DFT results

* InGaNSb (P2_1/m, No. 11): DFT-PBEsol average distance from the N site to its 5 nearest neighbors 2.250 angstrom